Simulation summary

ZrNiSi4 [R-3m] (on the lattice of TiNiSi4) was studied in GGA-PBE, where its density of states within about 0.2 eV of the Fermi energy equals 0.259 states/eV per atom.